Calculated properties

PBEsol gives Na2AlBC2 (space group P-6m2) (at 4 GPa) a minimum optical phonon frequency ω_min at the Γ point (imaginary modes negative) of 126.7 cm^-1.
PBEsol gives zinc-blende AlP (+1% equibiaxial strain in (110), other strain components zero) a mean NN distance of 2.382 angstrom, a minimum first-shell coordination distance d_min of P of 2.382 angstrom and a maximum distance from P to its first-shell neighbors of 2.388 angstrom.
LDA predicts that SiO2 (space group Fddd) (+3.6% uniaxial strain along [001]) has a directionally averaged hole effective mass (harmonic mean) of 1.842 m₀, an energy difference ΔE with respect to the unstrained lattice of 4.873 meV/atom and a longitudinal stress in uniaxial tension (+) or compression (−) of 3.442 GPa.
vdW-DF-cx gives D023 HfAl3 (space group #139) (+2.25% equibiaxial strain in (100), other strain components zero) a density of states within about 0.2 eV of the Fermi energy of 0.288 states/eV per atom.
LDA gives W2IrPt (space group #25) ((100) plane strained biaxially by -2.25%) a density of states within about 0.2 eV of the Fermi energy of 0.522 states/eV per atom and an average band velocity magnitude at E_F of 4.946 10⁵ m/s.
SevenNet-l3i5 (machine-learned potential) predicts that LiAu2 (space group #164) ((0001) plane strained biaxially by +3.6%) has a cell volume per atom of 18 Å3/atom.
SevenNet-0 (machine-learned potential) predicts that PdZrP2 (space group P4/nmm) has a cell volume per atom of 16 Å3/atom.
PBEsol predicts that BaMn2As2 (space group #139) has a cell volume per atom of 21 Å3/atom.